DFT results

Q: What does r²SCAN+rVV10 give for the band of the Si-O stretch of O bonded to Si and two Zr (mixed with the skeletal bend at Si bonded to three C and O; one mode per cell) at the reacting site after the step SiMe3(NMe2) → SiMe3* + NMe2* on clean monoclinic ZrO₂(1̄11) surface (lateral cell size 1.3 nm²) (remark: such values missed their lab check in r2SCAN+rVV10; the product may have lower forms)?
A: The harmonic wavenumber is 899 cm-1 and the harmonic wavenumber with D in place of H is 882 cm-1.

Task: estimate the DD-PBE0 on r²SCAN geometries result for nickel interstitial in amorphous As₂Se₃ (q = +1, mean over supercells) (remark: the same calculation in r2SCAN missed its lab check; a learned potential made the glass; an electronic state is unsure; the guest binds to a flaw of the glass in some cells; a lower path may be missing).
Answer: barrier to migrate 10 Å from its lowest site 1.00 eV

Q: What does ωB97M-V/SMD//B3LYP-D4 with no outer waters give for [TiO(C₂H₄NO₂)₂(OH)₂]²⁻ dissolved in water (distorted octahedral, singlet, ligand bound by 2 amine N and 1 carboxyl O; ligand, in any protonation state: glycinate)?
A: The HOMO energy is -9.424 eV, the LUMO energy (may be a diffuse state) is 0.823 eV, the continuum solvation energy is -828.9 kJ/mol and the dipole moment (about the center of mass) is 9.92 D.

Task: estimate the HSE06 ΔSCF on r²SCAN+rVV10 geometries result for a surface Al atom (bonded to 3 O, and to Cl of the adsorbate; 0.1 Å below the adsorbate-free surface's top heavy atom) beside intact adsorbed TiCl4 on bare amorphous Al2O3 (coverage 0.90 per nm²) (remark: its lab check passed, but had no case like this; one small patch, and a learned potential made the glass; at best metastable, as a reacted form is lower).
Answer: core-level Al 2p3/2 binding-energy shift (relative to the substrate's own line) 0.08 eV

Q: What does detailed balance with unit sticking on RPBE//rev-vdW-DF2 give for AlH2Cp adsorbed on Al-terminated NiAl(100) (remark: the same calculation in rev-vdW-DF2 missed its lab check on binding energies; an adsorbate's ring lies on the surface, and has nearly left its metal)?
A: The log10 of the desorption rate constant in s⁻¹ (200 °C) is -2.2, the log10 of the desorption rate constant in s⁻¹ (300 °C) is 1.7 and the log10 of the desorption rate constant in s⁻¹ (400 °C) is 4.4.

Task: estimate the rev-vdW-DF2 on r²SCAN+rVV10 geometries result for the reaction Si-N + H2 → Si-H + H-N of one molecule with one Si-N bond in a-SiCN:H (21 at.% H, Si₄₆N₃₂C₂₆H₂₈) (at one 1.84 Å bond picked for a low product, with the attacked Si bonded to 1 N and 3 C, and the leaving N to 3 Si at angles of 84° and 132° to the bond) (remark: not checked against measurements; the glass is a bond-switching model; this glass's gap and easiest reactions may be those of defects).
Answer: energy of the molecule beside the bond before it reacts (relative to the free gas and the empty glass) -0.08 eV

Task: estimate the LAK on r²SCAN geometries result for an In atom (bonded to 5 O; 3.39 Å from the defect) at an O vacancy holding one H (charge +1; as H on metal; the missing O was bonded to 2 In and 2 Ga; nearest metals Ga at 2.1 Å, In at 2.2 Å, Ga at 2.4 Å, In at 2.9 Å and In at 3.4 Å) in amorphous indium-gallium oxide (1:1 In:Ga) (remark: such values missed their lab check, which had only other elements; a learned potential made the glass; the structure isn't a minimum in HSE06).
Answer: quadrupole coupling C_Q of ¹¹⁵In -121 MHz

Task: estimate the DFT-HSE06 result for a N atom occupying a C lattice site complexed with a N interstitial in 4H-silicon carbide (k configuration on the C sublattice, M(q = +2) = 0 μ_B, M(q = +1) = 1 μ_B) (remark: the pair isn't bound at some charges; such values missed their lab check).
Answer: emission width at 0 K (electron capture at charge +2) 0.47 eV

Q: What does r²SCAN+rVV10 give for a reconstructed, F-bearing fluorinated monoclinic HfO₂(1̄11) surface with 0.8 HF adsorbed per nm² (lateral cell area of 1.31 nm²) (remark: a rebuilt layer, which a real surface needn't reach)?
A: The mean Bader charge before the modification (surface F bonded to 1 H of the added atoms) is -0.67 e and the mean Bader charge after the modification (surface F bonded to 1 H of the added atoms) is -0.76 e.

Q: What does PBEsol on r²SCAN geometries give for a Ta atom occupying a vanadium lattice site in VN (vanadium nitride) [P6̄m2, No. 187] (remark: not checked against measurements)?
A: The solution energy (against bulk Ta and bulk V) is 0.58 eV.

Q: What does r²SCAN on HSE06 geometries give for substitutional W in Ge (germanium) (at the measured lattice, charge -1, spin 1/2, about D2d symmetry)?
A: The net spin on all the Ge atoms is 0.15 electrons and the net spin on all the W atoms is 0.85 electrons.

Task: estimate the DFT-HSE06 result for an Ag atom occupying an Al lattice site in AlN (aluminum nitride) (charge 0, spin 1, about C1 symmetry, nucleus: Al with 4 N at 1.87 to 1.89 Å, 1.87 Å from the atom with the most spin, the higher in axial coupling's size of 2 such) (remark: the isotropic part lacks core polarization).
Answer: principal ²⁷Al hyperfine value (smallest in size) -9.39 MHz, principal ²⁷Al hyperfine value (middle in size) -10.8 MHz and principal ²⁷Al hyperfine value (largest in size) -11.0 MHz

Task: estimate the PBEsol ΔSCF on r²SCAN+rVV10 geometries result for a surface Ti atom (bonded to 5 N, and to S of the adsorbate; 0.4 Å above the adsorbate-free surface's top heavy atom) beside adsorbed atomic S on bare TiN(100) (coverage 0.86 per nm²) (remark: its lab check passed, but had no case like this; a bond of the surface opens).
Answer: core-level Ti 2p3/2 binding-energy shift (relative to the substrate's own line) 0.31 eV

Task: estimate the DD-r²SCAN result for a Be atom occupying a Ga lattice site complexed with a Ca atom occupying a Ga lattice site in GaN (gallium nitride) (μ_tot(q = -1) = 1 μB, μ_tot(q = -2) = 0 μB) (remark: the pair isn't bound at some charges; such values missed their lab check).
Answer: relaxation energy (charge -1, from the geometry of charge -2) 0.67 eV, Huang Rhys factor (charge -1, from the geometry of charge -2) 15, effective phonon energy (charge -1, along the -1/-2 configuration coordinate) 39 meV, relaxation energy (charge -2, from the geometry of charge -1) 0.71 eV, Huang Rhys factor (charge -2, from the geometry of charge -1) 15 and effective phonon energy (charge -2, along the -1/-2 configuration coordinate) 41 meV

Q: What does DFT-r2SCAN give for decohesion at a (111) layer of manganese atoms substituting for iridium in Ir (iridium) [Fm3̄m, No. 225] (Mn coverage 3.91 atoms nm⁻² or 1 per 4 primitive 1×1 cells, no net cell charge, cleavage through a 2.22 Å interlayer gap, Mn on the relaxed free surface after separation)?
A: The Bader charge of Mn is 0.99 e, the shortest Mn-Ir distance is 2.725 Å, the height of Mn above the outermost host atom is 0.20 Å and the magnetic moment of Mn is 3.86 μB.

Task: estimate the DFT-HSE06 result for a N atom occupying an O lattice site complexed with a Nb atom occupying a Sn lattice site in rutile tin dioxide [P4₂/mnm, No. 136] (ground-state configuration in each charge state) (remark: the pair may not be bound; not checked against measurements).
Answer: relaxation volume (charge +1, Fermi level at the valence band top) 1.0 Å³ and relaxation volume (charge +1, Fermi level at the conduction band bottom) 9.8 Å³

Q: What does DFT-r2SCAN give for Mg at the Σ27 (115)[1-10] symmetric tilt grain boundary in fcc Cu (substituting on the most open Cu site, one solute atom per 1.00 nm²) (remark: this method missed its lab check)?
A: The segregation energy from a substitutional site in bulk Cu (negative if bound) is -0.51 eV.

Q: What does r²SCAN+rVV10 give for a surface Si atom (bonded to 3 O, and to O of the adsorbate; 1.6 Å below the adsorbate-free surface's top heavy atom) beside reacted Hf(OiPr)4 (split into C9H21HfO3 (on O) and C3H7O (on Si)) on amorphous SiO₂ with 4.1 OH groups/nm² (0.34 nm⁻² coverage) (remark: one small patch, and a learned potential made the glass; the surface is metastable, as it has a lower form; other products may be lower)?
A: The shortest bond length Si-O is 1.61 Å, the longest bond length Si-O is 1.63 Å and the bond length Si-O (to the adsorbate) is 1.64 Å.

Q: What does TASK give for an N vacancy near the interface of Si3N4 on the polar faces of Al0.25Ga0.75N (1.5 Å into the amorphous Si3N4 from interface 1, the metal face, (0001), of Al0.25Ga0.75N against Si3N4, at a site bonded to 1 Ga + 2 Si) (remark: one site in one model; a metastable level in HSE06; the defect moves or rebonds away from this site; not converged with the cell's size; the same calculation in HSE06 missed its lab check)?
A: The transition level above valence band of Al0.25Ga0.75N (+1/0) is 2.27 eV and the transition level above valence band of Al0.25Ga0.75N (0/-1) is 1.76 eV.

Q: What does ωB97M-V//ωB97X-D3(BJ) give for TiBr₄ + Ga(CH₃)₃ → Ti(CH₃)Br₃ + Ga(CH₃)₂Br (gas-phase ligand exchange) (remark: not checked against measurements)?
A: The transition-state enthalpy at 298 K (relative to the separated reactants, singlet path, step 2 of 2) is 3.3 kJ/mol.

Q: What does PBEsol ΔSCF on HSE06 geometries give for an N atom (bonded to 1 N at 1.45 Å and 2 Si at 1.69 to 1.73 Å; 2.6 Å from the defect's centre; 5.2 Å into the amorphous Si3N4 from the interface) at interstitial O (charge 0; 2.9 Å into the amorphous Si3N4 from the interface) in a stack of layer of SiO₂ on top of Si₃N₄ (remark: atoms' shifts narrowly missed their lab check; one small model of the interface; atoms move off their sites)?
A: The core-level N 1s binding-energy shift (relative to the mean line inside the amorphous Si3N4 without the defect) is 1.17 eV, the initial-state part of the N 1s shift (relative to the mean line inside the amorphous Si3N4 without the defect) is 1.00 eV and the final-state (screening) part of the N 1s shift (relative to the mean line inside the amorphous Si3N4 without the defect) is 0.17 eV.

Q: What does DFT-r2SCAN give for an In atom (bonded to 6 O; 3.38 Å from the defect) at interstitial H (charge +1; as a hydroxyl; nearest metals Ga at 2.4 Å, Zn at 2.5 Å, Ga at 3.2 Å, Ga at 3.3 Å and In at 3.4 Å) in amorphous InGaZnO4 (cooled at 270 K/ps) (remark: such values missed their lab check, which had only other elements; a learned potential made the glass; the sign means little, as η is near 1)?
A: The quadrupole coupling C_Q of ¹¹⁵In is 164 MHz and the field-gradient asymmetry η is 0.92.

Q: What does DFT-r2SCAN give for O_i at the As-terminated core of the 90° Shockley partial in BAs (boron arsenide) [F4̄3m, No. 216] (Burgers vector 1/6⟨112⟩, line along ⟨110⟩, glide plane (111), core structure: glide set, with the double-period reconstruction, one defect per 13.5 Å of line) (remark: this method missed its lab check in Si; the clean core has a lower form, which was corrected for; the core shifts or is rebuilt, so it depends on the defects' spacing)?
A: The binding energy to the dislocation (positive if they attract, charge 0) is 2.16 eV.

Q: What does ωB97M-V/SMD//B3LYP-D4 give for the third transition state for cleavage of the Si-Ge bond of Si(OH)₃-GeH₃, a cluster model of SiGe, by HF in the presence of H₃O⁺ in aqueous solution (3 further explicit waters, etchant at 1 mol/L, its parts already together, associative path; at this point: 2 H transfers)?
A: The intrinsic atomic orbital charge on the central Si is 2.01 e and the intrinsic atomic orbital charge on the leaving Ge is -0.19 e.